Relaxed structures from a DFT study of the reaction Ga-O + HCl → Ga-Cl + H-O of one molecule with one Ga-O bond in amorphous Ga2O3

They can include metastable forms, forms that only their symmetry keeps from distorting, and reference structures, such as a clean host or a free molecule. Many lattices were held, and may come from another functional. Learned potentials proposed many of the starting structures, and made any amorphous part.

A cell of the film with the gas or its products, at a minimum along the reaction's path (1 Cl, 42 Ga, 1 H and 63 O atoms), relaxed in r2SCAN+rVV10:
107
Lattice="11.1142 0.0982 0.0598 0.1027 10.4354 0.2634 0.0527 0.2653 10.5203" pbc="T T T"
Ga 0.057 5.47 0.177
O 9.448 6.342 0.29
O 10.279 9.073 0.459
O 5.574 9.726 0.947
Ga 3.763 9.952 0.886
O 0.498 1.835 1.083
Ga 10.555 0.36 1.192
O 7.477 8.025 1.167
Ga 9.291 7.79 1.349
Ga 2.603 4.805 1.38
Ga 6.765 6.216 1.414
H 8.88 2.948 1.551
O 5.088 6.912 1.738
O 1.107 9.709 1.732
O 1.015 5.741 1.751
O 8.016 2.759 1.956
O 3.147 3.113 2.039
Ga 1.998 1.721 2.144
O 3.296 0.261 2.237
Ga 6.497 9.033 2.541
O 9.391 10.479 2.757
O 6.326 0.415 2.944
O 10.227 7.613 2.907
Ga 7.984 1.214 3.046
O 3.428 5.344 3.006
O 7.579 5.767 2.988
O 2.249 7.848 3.08
Cl 10.276 3.984 3.274
Ga 0.753 6.741 3.314
Ga 3.938 7.106 3.423
Ga 4.182 3.718 3.568
Ga 7.958 3.988 3.575
O 5 8.661 3.627
Ga 1.75 9.624 3.561
O 1.358 1.089 3.737
O 6.011 3.597 3.664
O 7.752 8.459 3.824
Ga 4.662 10.5 3.95
Ga 9.57 8.95 4.16
O 4.165 1.827 4.396
O 7.928 2.222 4.623
Ga 7.651 6.75 4.64
O 0.336 8.968 4.625
O 0.731 5.806 4.946
Ga 6.008 2.271 5.043
O 3.124 9.874 5.078
Ga 2.442 1.4 5.31
O 8.326 4.897 5.328
O 3.377 6.75 5.254
O 4.039 4.279 5.415
O 9.28 7.312 5.505
O 1.768 3.21 5.617
O 9.371 10.205 5.572
O 6.042 0.486 5.715
Ga 2.375 5.095 5.675
Ga 10.157 5.536 5.823
O 6.223 6.637 5.794
Ga 3.139 8.305 6.126
Ga 5.466 5.014 6.276
Ga 11.167 9.775 6.385
O 0.789 0.839 6.467
O 6.323 3.362 6.519
O 10.089 3.785 6.65
Ga 7.907 10.52 6.622
Ga 0.408 2.658 6.697
Ga 8.237 3.378 6.661
O 1.551 8.467 7.042
O 3.326 0.983 7.051
O 4.603 8.535 7.207
Ga 4.932 10.321 7.255
O 8.355 1.565 7.374
Ga 9.041 7.737 7.374
O 7.444 8.876 7.35
O 10.476 6.378 7.547
O 2.18 5.535 7.565
Ga 6.186 7.378 7.677
Ga 0.979 6.974 7.935
O 10.156 9.166 7.888
O 5.355 5.64 8.034
O 7.937 6.591 8.271
Ga 2.021 0.885 8.377
O 1.174 2.568 8.419
O 5.566 0.324 8.585
O 7.939 3.864 8.56
O 4.309 3.49 8.854
Ga 2.919 4.67 9.022
Ga 8.003 1.926 9.234
Ga 6.084 4.305 9.209
Ga 4.809 1.806 9.381
O 0.921 10.199 9.399
Ga 10.023 10.258 9.362
Ga 8.631 5.421 9.533
O 5.804 7.918 9.508
O 0.959 7.187 9.777
O 8.166 10.435 9.8
O 3.19 1.108 9.947
O 9.865 1.622 9.928
O 6.386 2.507 10.012
Ga 0.207 2.918 9.965
O 10.182 4.44 10.021
Ga 6.629 9.498 9.972
O 1.599 4.339 10.338
O 3.683 5.719 10.416
O 6.977 5.296 10.568
Ga 4.402 7.378 10.554
O 3.107 8.689 10.69
Ga 1.216 8.844 10.673

A cell of the film after the reaction (1 Cl, 42 Ga, 1 H and 63 O atoms), relaxed in r2SCAN+rVV10:
107
Lattice="11.1142 0.0982 0.0598 0.1027 10.4354 0.2634 0.0527 0.2653 10.5203" pbc="T T T"
Ga 0.063 5.476 0.166
O 9.437 6.304 0.335
O 10.283 9.077 0.446
O 5.578 9.744 0.932
Ga 3.762 9.943 0.891
O 0.515 1.835 1.06
O 7.486 8.044 1.143
Ga 10.55 0.385 1.188
H 7.17 2.717 1.324
Ga 9.3 7.795 1.342
Ga 2.609 4.806 1.371
Ga 6.778 6.24 1.395
O 1.016 5.733 1.745
O 5.096 6.929 1.722
O 1.101 9.718 1.729
O 7.963 2.709 1.902
O 3.155 3.115 2.038
Ga 2.001 1.724 2.136
O 3.297 0.26 2.237
Ga 6.492 9.034 2.531
O 9.392 10.475 2.751
O 6.316 0.409 2.942
O 10.232 7.618 2.901
Ga 7.984 1.204 3.035
O 3.436 5.355 2.992
O 7.576 5.766 2.966
O 2.247 7.853 3.068
Cl 10.242 3.927 3.222
Ga 0.756 6.741 3.301
Ga 3.936 7.113 3.417
Ga 7.974 3.977 3.512
O 6.003 3.609 3.643
Ga 4.174 3.726 3.569
O 4.998 8.661 3.622
Ga 1.745 9.63 3.556
O 1.359 1.096 3.73
O 7.752 8.452 3.801
Ga 4.658 10.499 3.955
Ga 9.569 8.947 4.157
O 4.166 1.83 4.396
O 7.933 2.231 4.595
Ga 7.653 6.74 4.62
O 0.337 8.97 4.624
O 0.727 5.791 4.921
Ga 6.015 2.277 5.018
O 3.12 9.879 5.073
Ga 2.438 1.408 5.307
O 8.335 4.9 5.298
O 3.37 6.76 5.252
O 4.034 4.29 5.41
O 9.272 7.318 5.491
O 1.767 3.217 5.616
O 9.369 10.207 5.563
O 6.05 0.495 5.709
Ga 2.369 5.102 5.673
Ga 10.156 5.537 5.804
O 6.23 6.646 5.784
Ga 3.145 8.316 6.128
Ga 5.469 5.025 6.256
Ga 11.174 9.78 6.382
O 0.786 0.85 6.462
O 6.326 3.373 6.494
Ga 8.237 3.385 6.634
O 10.087 3.79 6.645
Ga 7.91 10.522 6.619
Ga 0.41 2.667 6.703
O 3.329 0.991 7.045
O 1.559 8.472 7.045
O 4.615 8.559 7.202
Ga 4.943 10.348 7.261
O 8.353 1.576 7.361
Ga 9.048 7.737 7.364
O 7.451 8.879 7.353
O 10.489 6.4 7.511
O 2.188 5.529 7.568
Ga 6.19 7.387 7.666
Ga 0.989 6.974 7.933
O 10.158 9.175 7.879
O 5.355 5.65 8.017
O 7.948 6.594 8.277
Ga 2.044 0.904 8.386
O 1.2 2.585 8.418
O 5.601 0.363 8.581
O 7.914 3.859 8.553
O 4.347 3.483 8.882
Ga 2.925 4.649 9.02
Ga 8.028 1.932 9.225
Ga 6.088 4.328 9.193
Ga 4.851 1.807 9.445
O 0.939 10.209 9.39
Ga 10.043 10.268 9.35
Ga 8.639 5.414 9.53
O 5.808 7.928 9.499
O 0.95 7.199 9.773
O 8.181 10.447 9.794
O 9.884 1.635 9.898
O 10.252 4.501 9.855
O 3.214 1.111 9.954
Ga 0.203 2.934 9.958
Ga 6.645 9.503 9.964
O 6.43 2.515 10.104
O 1.62 4.331 10.349
O 3.694 5.717 10.404
Ga 4.404 7.379 10.54
O 6.981 5.279 10.576
O 3.107 8.688 10.684
Ga 1.215 8.857 10.671

A cell of the film after the reaction (1 Cl, 42 Ga, 1 H and 63 O atoms), relaxed in r2SCAN+rVV10:
107
Lattice="11.1142 0.0982 0.0598 0.1027 10.4354 0.2634 0.0527 0.2653 10.5203" pbc="T T T"
Ga 0.1 5.47 0.193
O 9.445 6.211 0.468
O 10.281 9.081 0.46
O 5.569 9.741 0.864
Ga 3.761 9.968 0.882
O 0.508 1.941 1.123
Ga 10.539 0.48 1.163
O 7.51 8.051 1.169
Ga 6.697 6.318 1.308
Ga 9.327 7.779 1.338
Ga 2.668 4.791 1.365
O 5.024 7.008 1.615
O 1.103 9.804 1.712
O 1.045 5.662 1.795
O 3.193 3.087 2.021
Ga 2.039 1.702 2.129
O 8.195 2.857 2.125
O 3.334 0.202 2.276
Ga 6.536 9.161 2.441
O 9.332 0.184 2.518
O 6.285 0.484 2.856
O 3.577 5.314 2.946
O 10.285 7.668 2.906
O 2.33 7.874 2.939
Ga 7.93 1.343 3.042
O 7.281 5.909 3.036
Ga 0.84 6.791 3.284
Ga 4.003 7.107 3.341
Ga 7.731 4.121 3.35
Ga 1.846 9.64 3.527
Ga 4.2 3.656 3.576
Cl 10.054 4.432 3.632
O 5.161 8.597 3.628
O 1.383 1.098 3.73
O 6.017 3.387 3.718
O 7.87 8.69 3.77
Ga 9.737 9.155 3.991
Ga 4.745 10.432 4.058
O 4.101 1.812 4.41
Ga 7.414 7.111 4.522
O 0.453 8.945 4.601
O 7.83 1.708 4.928
O 0.936 5.88 4.919
Ga 5.917 2.118 5.143
O 3.168 9.822 5.075
O 3.433 6.769 5.157
Ga 2.413 1.418 5.319
O 4.161 4.29 5.411
O 7.668 4.512 5.44
O 9.007 6.812 5.52
O 5.832 0.231 5.585
O 1.777 3.26 5.659
Ga 2.523 5.124 5.699
H 8.154 5.344 5.661
Ga 10.408 5.517 5.744
O 9.478 9.911 5.664
O 6.197 6.664 5.794
Ga 3.176 8.253 6.11
Ga 5.713 4.853 6.238
O 0.75 0.864 6.426
Ga 0.133 9.603 6.369
Ga 7.901 10.521 6.426
O 9.993 3.79 6.542
Ga 0.363 2.689 6.688
O 6.189 3.012 6.736
Ga 8.18 3.101 6.723
O 3.292 0.96 7.059
O 1.62 8.491 7.067
O 7.476 8.841 7.235
Ga 9.069 7.693 7.295
O 4.55 8.435 7.315
Ga 4.846 10.228 7.272
O 10.601 6.441 7.392
O 8.459 1.376 7.477
O 2.264 5.598 7.571
Ga 6.232 7.33 7.661
O 5.529 5.544 7.975
Ga 1.031 7.015 7.979
O 10.229 9.045 7.955
O 8.03 6.614 8.347
Ga 2.007 0.923 8.39
O 1.141 2.595 8.403
O 5.592 0.318 8.515
O 7.962 3.783 8.59
O 4.312 3.49 8.899
Ga 2.924 4.658 9.013
Ga 6.105 4.252 9.235
Ga 4.827 1.79 9.333
Ga 8.019 1.894 9.333
Ga 9.988 10.243 9.33
O 0.885 10.249 9.378
O 5.86 7.874 9.497
Ga 8.645 5.382 9.571
O 10.308 4.545 9.777
O 0.945 7.216 9.816
O 3.199 1.13 9.94
Ga 6.627 9.498 9.897
O 8.174 10.418 9.911
O 9.883 1.63 9.98
Ga 0.209 2.954 9.976
O 6.378 2.466 10.056
O 1.638 4.338 10.349
O 3.688 5.748 10.365
Ga 4.34 7.434 10.442
O 6.986 5.266 10.597
O 3.081 8.766 10.576
Ga 1.187 8.916 10.669

A cell of the film after the reaction (1 Cl, 42 Ga, 1 H and 63 O atoms), relaxed in r2SCAN+rVV10:
107
Lattice="11.1142 0.0982 0.0598 0.1027 10.4354 0.2634 0.0527 0.2653 10.5203" pbc="T T T"
Ga 0.096 5.423 0.139
O 9.447 6.237 0.254
O 10.31 8.989 0.431
H 7.066 2.351 0.626
Ga 3.735 9.973 0.933
O 5.57 9.783 0.953
O 7.503 8.062 1.055
Ga 10.509 0.314 1.163
O 0.406 1.814 1.154
Ga 6.738 6.243 1.198
Cl 4.758 2.849 1.295
Ga 9.29 7.714 1.286
Ga 2.601 4.746 1.422
O 5.154 7.065 1.625
O 1.08 9.673 1.735
O 0.956 5.638 1.767
O 8.152 2.755 2.071
O 3.227 0.284 2.282
Ga 1.838 1.698 2.297
Ga 6.481 9 2.512
O 2.392 3.338 2.715
O 9.363 10.419 2.738
O 3.717 5.341 2.833
O 7.554 5.747 2.764
O 10.196 7.517 2.86
O 6.338 0.355 3.01
O 2.272 7.775 3.001
Ga 7.991 1.216 3.055
Ga 0.752 6.73 3.297
Ga 7.699 3.969 3.351
Ga 3.977 7.075 3.38
Ga 4.058 3.65 3.601
O 4.99 8.639 3.62
Ga 1.752 9.538 3.553
O 7.772 8.38 3.729
O 1.223 0.922 3.829
O 5.922 3.718 3.917
Ga 4.653 10.468 3.973
Ga 9.575 8.901 4.085
O 4.144 1.768 4.436
Ga 7.723 6.654 4.471
O 0.352 8.764 4.586
O 7.846 2.09 4.737
O 0.706 5.62 4.822
O 8.494 4.765 4.942
Ga 5.93 2.242 5.146
O 3.104 9.8 5.055
O 3.379 6.675 5.223
Ga 2.373 1.302 5.347
O 3.938 4.191 5.442
O 9.284 7.194 5.452
O 9.423 10.1 5.526
O 6.301 6.593 5.63
O 1.698 3.102 5.678
Ga 2.297 4.983 5.717
O 6.019 0.469 5.812
Ga 10.175 5.477 5.785
Ga 5.422 5.048 6.044
Ga 3.206 8.248 6.107
Ga 11.213 9.641 6.34
Ga 8.257 3.223 6.41
O 0.73 0.733 6.488
O 6.357 3.455 6.537
Ga 7.931 10.47 6.524
O 10.059 3.721 6.579
Ga 0.347 2.54 6.759
O 3.292 0.908 7.048
O 1.607 8.357 7.009
O 4.656 8.577 7.18
O 7.498 8.793 7.218
O 8.454 1.499 7.27
Ga 9.053 7.643 7.309
Ga 4.956 10.373 7.415
O 10.521 6.302 7.494
O 2.192 5.422 7.6
Ga 6.199 7.409 7.567
O 5.259 5.733 7.826
O 10.232 9.005 7.84
Ga 1.015 6.9 7.937
O 7.937 6.453 8.165
O 1.187 2.49 8.435
Ga 2.101 0.855 8.453
O 7.938 3.744 8.522
O 5.641 0.479 8.698
Ga 6.178 4.471 8.842
O 4.571 3.462 8.877
Ga 3.063 4.612 9.046
Ga 8.211 1.811 9.105
Ga 10.135 10.119 9.295
O 5.841 7.95 9.438
O 0.993 10.105 9.373
Ga 8.692 5.317 9.463
O 8.27 10.294 9.587
Ga 4.986 1.885 9.797
O 10.326 4.424 9.836
O 0.987 7.136 9.777
O 9.974 1.511 9.863
O 3.249 1.131 9.968
Ga 0.28 2.861 10.002
Ga 6.682 9.517 10.002
O 6.845 2.125 10.324
O 1.744 4.201 10.376
O 6.964 5.245 10.409
O 3.64 5.783 10.389
Ga 4.402 7.418 10.47
O 3.121 8.725 10.67
Ga 1.238 8.795 10.696

A cell of the film after the reaction (1 Cl, 42 Ga, 1 H and 63 O atoms), relaxed in r2SCAN+rVV10:
107
Lattice="10.8116 -0.0692 -0.0352 -0.0692 10.5861 -0.1108 -0.0352 -0.1108 10.7491" pbc="T T T"
O 6.182 0.873 0.175
Ga 6.991 2.64 0.244
Ga 0.927 3.058 0.189
O 4.45 6.407 0.193
O 10.675 9.185 0.23
Ga 9.733 0.309 0.252
Ga 2.594 6.28 0.513
O 1.304 4.998 0.805
O 8.572 1.737 0.867
Ga 8.098 5.626 0.925
O 7.892 9.702 0.962
O 3.98 2.149 1.303
O 7.058 7.117 1.264
Ga 4.845 0.398 1.419
Ga 5.22 7.348 1.609
O 1.888 9.925 1.599
O 6.43 3.652 1.738
O 4.808 9.134 1.958
O 0.668 2.85 2.055
O 2.927 7.192 2.146
Ga 0.187 9.234 2.234
O 10.071 0.185 2.258
Ga 8.025 8.377 2.322
Ga 7.873 0.656 2.364
O 9.778 7.694 2.447
Ga 4.66 3.398 2.48
Ga 1.466 4.431 2.572
O 3.296 4.665 2.616
O 8.628 5.081 2.607
O 6.038 1.014 2.826
Ga 3.039 9.028 2.77
Ga 10.328 1.82 3.075
O 5.293 6.441 3.268
Ga 7.489 3.694 3.35
O 8.556 2.168 3.543
O 7.771 9.814 3.497
O 1.328 8.697 3.601
O 3.642 0.103 3.716
Ga 3.486 6.267 3.721
O 0.382 5.187 3.807
Ga 9.573 6.302 3.752
O 5.617 3.752 4.078
O 7.841 7.34 4.23
Ga 5.409 0.182 4.334
O 3.17 2.714 4.543
O 0.554 1.438 4.561
Ga 2.397 1.11 4.688
Ga 6.473 6.135 4.677
O 3.458 8.072 4.691
O 7.695 4.738 5.026
O 2.648 5.549 5.195
Ga 7.802 9.178 5.241
Ga 1.77 8.741 5.348
Cl 10.179 9.211 5.252
O 5.911 9.362 5.262
Ga 4.68 2.996 5.492
O 10.087 6.288 5.601
Ga 0.742 5.131 5.668
O 5.563 1.403 5.758
O 2.236 10.427 5.944
O 10.189 3.419 6.03
Ga 4.744 8.224 6.039
O 5.276 6.457 6.065
Ga 10.739 1.675 6.263
O 8.327 0.321 6.395
Ga 8.517 3.988 6.462
Ga 3.526 5.477 6.82
O 1.463 7.693 6.846
O 7.973 8.351 6.95
Ga 6.851 1.154 7.077
O 1.618 2.233 7.061
O 4.547 3.937 7.08
Ga 9.139 6.952 7.06
O 1.602 5.035 7.346
H 0.562 7.885 7.276
O 7.293 2.974 7.448
O 3.929 8.865 7.541
O 10.757 0.412 7.591
Ga 9.243 9.814 7.629
Ga 1.95 0.488 7.782
O 8.945 5.255 7.751
O 10.199 7.98 8.214
Ga 1.479 3.528 8.323
Ga 5.972 4.047 8.348
O 6.307 0.066 8.401
O 3.666 1.109 8.367
O 3.676 6.448 8.377
Ga 2.479 7.905 8.428
O 6.484 5.723 8.733
Ga 4.539 10.124 8.773
O 1.761 9.603 8.87
Ga 5.255 6.862 9.334
O 8.689 10.263 9.328
O 10.723 3.473 9.361
Ga 9.364 4.667 9.425
O 5.594 8.632 9.747
O 5.516 2.99 9.762
O 2.457 3.143 9.856
O 1.624 7.187 9.99
Ga 10.596 7.558 9.993
Ga 6.99 9.899 10.006
Ga 3.935 2.019 10.062
O 7.977 4.09 10.468
O 9.478 6.187 10.501
O 3.695 -0.002 10.595
O 0.573 1.103 10.583
Ga 1.704 10.244 10.612

A cell of the film with the gas or its products, at a minimum along the reaction's path (1 Cl, 42 Ga, 1 H and 63 O atoms), relaxed in r2SCAN+rVV10:
107
Lattice="10.7767 0.0736 0.2596 0.0737 10.7479 0.222 0.2595 0.2242 10.6648" pbc="T T T"
O 8.511 5.771 0.34
O 7.679 2.579 0.395
Ga 3.051 7.729 0.394
Ga 5.119 10.779 0.506
Ga 7.192 7.037 0.554
O 5.43 6.44 0.678
O 1.995 3.027 0.944
O 10.198 9.344 1.004
Ga 10.003 5.477 1.452
Ga 8.303 9.947 1.506
O 5.082 3.526 1.569
O 6.438 10.421 1.772
O 9.981 3.713 1.942
O 7.778 8.143 1.924
O 4.049 0.556 1.969
Ga 8.604 2.469 1.963
O 2.285 8.034 2.012
Ga 0.464 8.434 1.96
Ga 5.177 5.301 2.122
O 8.901 0.656 2.263
Ga 0.89 3.074 2.384
O 10.524 6.824 2.557
Ga 4.266 2.259 2.687
O 6.84 5.72 2.827
O 5.029 8.219 3.055
Ga 5.13 10.079 3.185
O 0.457 1.533 3.311
O 3.849 5.698 3.304
O 0.999 4.588 3.431
O 7.785 3.112 3.467
Ga 6.76 7.586 3.476
Ga 3.299 7.567 3.641
O 2.822 2.779 3.715
O 10.73 9.418 3.715
Ga 9.869 0.327 3.846
O 5.423 2.132 4.203
Ga 2.647 4.587 4.248
Ga 10.882 6.183 4.31
O 2.64 9.208 4.343
Ga 7.577 4.791 4.352
O 9.14 5.718 4.627
O 1.817 6.674 4.608
O 7.822 8.788 4.593
Ga 1.501 1.568 4.887
O 8.387 0.606 4.967
Ga 7.261 2.082 4.974
O 5.222 10.186 5.024
Ga 0.872 8.938 5.061
O 6.778 6.543 5.164
Ga 8.599 7.326 5.491
O 2.898 0.636 5.632
Ga 4.632 1.238 5.618
O 0.314 10.734 5.562
O 0.839 3 5.788
O 4.047 7.515 5.781
O 10.39 7.628 5.755
O 7.532 3.681 5.911
Ga 3.525 9.467 6.007
Ga 7.19 9.981 5.976
O 2.941 4.825 6.056
O 6.386 0.914 6.428
Ga 2.473 6.658 6.404
Ga 5.595 6.915 6.633
O 1.829 8.554 6.715
O 5.522 5.037 6.976
O 6.345 8.648 7.018
O 4.45 2.28 7.227
Ga 3.989 4.032 7.313
O 8.671 9.786 7.432
Ga 10.161 10.881 7.375
Cl 8.125 6.322 7.634
Ga 10.975 3.242 7.688
Ga 7.069 4.228 7.664
O 4.036 9.928 7.838
O 9.872 1.743 7.941
O 1.667 6.346 8.037
Ga 5.837 1.473 8.213
H 9.517 7.972 8.275
Ga 1.036 8.155 8.377
O 7.299 2.569 8.507
O 4.809 7.193 8.472
O 0.41 10.026 8.47
O 1.533 3.47 8.684
O 9.578 4.137 8.656
Ga 5.5 8.895 8.708
O 10.07 7.64 9.006
O 3.802 4.468 9.063
Ga 8.012 9.808 9.141
O 6.298 10.587 9.237
Ga 2.952 10.165 9.28
Ga 9.784 5.792 9.433
Ga 8.953 2.369 9.509
O 6.463 4.768 9.536
Ga 2.136 5.215 9.51
Ga 4.932 5.846 9.714
O 7.203 8.282 9.716
O 2.067 8.612 9.831
O 1.954 0.624 10
O 5.139 1.87 10.05
Ga 1.536 2.42 10.195
O 0.506 5.62 10.305
O 8.812 10.904 10.345
Ga 10.873 10.857 10.42
O 4.389 9.477 10.52
O 10.512 1.946 10.585
Ga 6.218 3.287 10.6
O 3.296 6.185 10.719

A cell of the film after the reaction (1 Cl, 42 Ga, 1 H and 63 O atoms), relaxed in r2SCAN+rVV10:
107
Lattice="10.7767 0.0736 0.2596 0.0737 10.7479 0.222 0.2595 0.2242 10.6648" pbc="T T T"
O 7.664 2.547 0.393
O 8.493 5.752 0.386
Ga 3.038 7.732 0.356
Ga 5.116 10.783 0.478
Ga 7.157 7.013 0.571
O 5.39 6.439 0.692
O 10.206 9.221 0.903
O 2.007 2.976 0.954
Ga 9.997 5.433 1.483
Ga 8.258 9.937 1.476
O 5.077 3.523 1.557
O 6.42 10.426 1.759
O 7.765 8.143 1.919
Ga 0.471 8.416 1.942
O 4.039 0.56 1.956
Ga 8.589 2.445 1.963
O 9.977 3.67 1.951
O 2.292 8.029 1.989
Ga 5.177 5.288 2.13
O 8.925 0.623 2.212
Ga 0.899 3.059 2.387
O 10.516 6.817 2.547
Ga 4.246 2.264 2.675
O 6.828 5.734 2.844
O 5.032 8.225 3.064
Ga 5.116 10.087 3.176
O 0.447 1.534 3.316
O 3.85 5.693 3.303
O 0.986 4.591 3.413
O 7.771 3.124 3.457
Ga 6.762 7.598 3.493
Ga 3.302 7.556 3.625
O 2.806 2.791 3.711
O 10.748 9.44 3.665
Ga 9.861 0.328 3.829
O 5.407 2.152 4.196
Ga 2.63 4.603 4.251
Ga 10.881 6.193 4.303
O 2.641 9.198 4.329
Ga 7.585 4.805 4.359
O 9.142 5.731 4.634
O 1.832 6.647 4.595
O 7.829 8.798 4.595
O 8.369 0.626 4.917
Ga 1.491 1.584 4.888
Ga 7.252 2.106 4.973
Ga 0.874 8.958 5.029
O 5.215 10.195 5.016
O 6.795 6.56 5.191
Ga 8.611 7.345 5.511
O 0.298 10.737 5.545
O 2.888 0.639 5.611
Ga 4.623 1.245 5.606
O 10.414 7.644 5.697
O 0.836 3.023 5.79
O 4.034 7.519 5.792
O 7.553 3.702 5.918
Ga 3.522 9.468 5.998
Ga 7.187 9.998 5.967
O 2.969 4.841 6.059
O 6.388 0.935 6.407
Ga 2.443 6.662 6.403
Ga 5.59 6.943 6.641
O 1.812 8.553 6.701
O 5.576 5.072 7.003
O 6.338 8.665 7.029
O 4.455 2.286 7.215
Ga 4.044 4.047 7.29
O 8.641 9.841 7.375
Ga 10.138 10.9 7.355
Ga 10.958 3.262 7.688
Ga 7.138 4.281 7.684
Cl 8.258 6.417 7.675
O 4.025 9.958 7.819
O 9.853 1.763 7.924
O 1.511 6.327 7.989
Ga 5.851 1.47 8.197
Ga 0.956 8.168 8.332
O 0.413 10.055 8.436
O 7.287 2.598 8.51
O 4.777 7.213 8.473
O 1.513 3.463 8.689
O 9.547 4.155 8.666
Ga 5.47 8.92 8.716
O 3.785 4.498 9.022
Ga 8.038 9.702 9.087
Ga 2.91 10.166 9.243
O 6.327 10.585 9.225
O 10.058 7.762 9.362
Ga 8.942 2.379 9.498
Ga 2.108 5.223 9.469
Ga 9.777 5.819 9.472
O 6.47 4.799 9.553
Ga 4.918 5.856 9.707
O 7.146 8.26 9.739
O 2.068 8.588 9.758
O 1.927 0.606 10.005
O 5.134 1.875 10.027
Ga 1.521 2.41 10.197
O 0.496 5.534 10.336
H 10.16 8.154 10.27
O 8.812 10.824 10.315
Ga 10.849 10.852 10.404
O 4.367 9.492 10.493
O 10.489 1.933 10.57
Ga 6.215 3.29 10.583
O 3.261 6.188 10.685

A cell of the film after the gas was taken out (42 Ga and 63 O atoms), relaxed in r2SCAN+rVV10:
105
Lattice="10.7767 0.0736 0.2596 0.0737 10.7479 0.222 0.2595 0.2242 10.6648" pbc="T T T"
Ga 2.865 7.76 0.32
O 7.661 2.423 0.446
O 8.453 5.728 0.358
Ga 5.121 10.765 0.478
Ga 7.166 7.032 0.567
O 5.435 6.397 0.738
O 1.925 3.014 0.781
O 10.197 9.313 1.01
Ga 9.965 5.469 1.439
Ga 8.257 9.939 1.481
O 5.15 3.524 1.636
O 6.412 10.394 1.788
O 9.981 3.69 1.891
O 7.774 8.125 1.941
O 4.051 0.563 2.022
Ga 8.581 2.474 2.016
O 2.193 7.971 2.006
Ga 0.381 8.395 2.026
Ga 5.25 5.288 2.201
O 8.841 0.641 2.322
Ga 0.922 3.082 2.289
O 10.415 6.796 2.622
Ga 4.351 2.245 2.744
O 6.854 5.748 3.021
O 5.046 8.199 3.109
Ga 5.129 10.063 3.193
O 0.566 1.566 3.271
O 1.073 4.591 3.337
O 3.867 5.707 3.301
O 7.854 3.176 3.54
Ga 6.79 7.615 3.532
Ga 3.287 7.539 3.595
Ga 9.966 0.408 3.802
O 2.905 2.802 3.754
O 10.754 9.463 3.751
Ga 0.157 6.052 4.066
O 5.522 2.104 4.237
Ga 2.683 4.598 4.267
O 2.681 9.164 4.348
Ga 7.683 4.833 4.514
O 1.846 6.604 4.646
O 7.82 8.888 4.579
Ga 1.549 1.643 4.916
O 9.257 5.721 4.864
Ga 7.336 2.11 5.036
O 5.265 10.153 5.05
O 8.698 0.838 5.125
Ga 0.914 9.041 5.112
O 6.993 6.593 5.376
Ga 8.701 7.475 5.519
O 2.957 0.653 5.595
Ga 4.683 1.24 5.646
O 0.432 10.824 5.605
O 0.78 3.074 5.777
O 4.103 7.492 5.845
O 10.455 7.733 5.802
O 7.607 3.671 6.013
Ga 3.574 9.452 6.011
Ga 7.083 9.924 6.03
O 3.107 4.841 6.063
O 6.447 0.901 6.431
Ga 2.51 6.664 6.432
Ga 5.628 6.898 6.736
O 1.872 8.608 6.742
Ga 9.775 0.393 6.848
O 5.764 5.067 7.129
O 6.465 8.529 7.087
O 4.521 2.289 7.24
Ga 4.189 4.068 7.306
O 8.565 9.846 7.274
Ga 10.715 3.419 7.593
Ga 7.341 4.199 7.831
O 4.181 9.915 7.774
O 9.763 1.854 7.958
O 1.577 6.369 7.984
O 9.244 4.637 8.164
Ga 0.822 8.153 8.25
Ga 5.827 1.407 8.276
O 7.29 2.491 8.624
O 4.864 7.239 8.576
O 1.18 3.622 8.698
O 10.703 9.999 8.659
O 9.837 7.615 8.773
Ga 5.72 8.897 8.777
O 3.736 4.506 9.002
Ga 8.778 9.195 8.994
Ga 3.072 10.112 9.185
Ga 9.713 5.912 9.412
O 6.199 10.584 9.388
Ga 2.057 5.238 9.453
O 1.927 0.662 9.617
Ga 8.78 1.787 9.627
O 6.481 4.769 9.609
O 7.334 8.221 9.685
O 1.919 8.705 9.701
Ga 4.907 5.835 9.764
O 5.083 1.916 10.11
Ga 1.401 2.404 10.062
O 0.435 5.722 10.28
O 8.708 10.67 10.28
Ga 11.009 10.706 10.357
O 10.464 1.743 10.587
Ga 6.238 3.258 10.631
O 4.257 9.47 10.594
O 3.22 6.22 10.663
